Simulation summary

Crystal & Symmetry & Theory & Lightness in the CIE L*a*b* color space & a* & CIELAB b* & C* value in CIELAB color space \\
\hline
CaRh$_{6}$Se$_{8}$ & R$\bar{3}$, No. 148 & r²SCAN & 74 & 1 & 3 & 3 \\
TaVW$_{2}$ & F$\bar{4}$3m, No. 216 & r²SCAN & 78 & -1 & 0.00 & 1 \\
Zr$_{8}$C$_{4}$O & P$\bar{4}$m2, No. 115 & r²SCAN & 71 & 2 & 1 & 2 \\
La$_{2}$BiN & P4/nmm, No. 129 & r2SCAN+rVV10 & 68 & -1 & -1 & 1 \\
WPd3Pt4 & I4/mmm & r²SCAN & 84 & 4 & 1 & 4 \\
BaAg$_{4}$Ga$_{2}$ & Cmmm, No. 65 & r²SCAN & 82 & -2 & 1 & 2 \\
InIr$_{4}$Te$_{8}$ & F$\bar{4}$3m, No. 216 & r2SCAN+rVV10 & 69 & -2 & -1 & 2 \\
Hf$_{6}$MoSb$_{2}$ & P$\bar{6}$2m, No. 189 & r²SCAN & 77 & 0.00 & 1 & 1 \\
CaIn6 & P4/nbm & r²SCAN & 88 & -1 & -1 & 1 \\
Sc$_{4}$GeS$_{2}$ & Cmcm, No. 63 & r²SCAN & 69 & -1 & -1 & 2 \\
Y$_{5}$SbSe$_{5}$ & C2/m, No. 12 & r2SCAN+rVV10 & 50 & -8 & -8 & 11 \\
MnAgZn$_{4}$ & P4/mmm, No. 123 & r²SCAN & 83 & 1 & -4 & 4 \\